Computed values

GaAl2As3 (space group #157) by r2SCAN → electron effective mass 0.13 mₑ
Hf4ZrS5Se5 (space group #156) by HSE06+D3(BJ) → electron effective mass 0.64 mₑ
Rb3K2I5 (space group #71) by PBEsol → electron effective mass 0.32 mₑ
BaAgIBr2 (space group #12) by r²SCAN+D4 → electron effective mass 0.35 mₑ
Na2PbCl4 (space group #65) by LDA → electron effective mass 0.65 mₑ
BaIn2Te2Se2 (space group C2) by PBEsol (remark: doubtful) → electron effective mass 0.29 mₑ
As4Se4IBr3 (space group #8) by HSE06+D3(BJ) (remark: doubtful) → electron effective mass 0.24 mₑ
Na2TlGaSe6 (space group #8) by r2SCAN (remark: doubtful: the gap is so narrow that the bands may be inverted) → electron effective mass 0.17 mₑ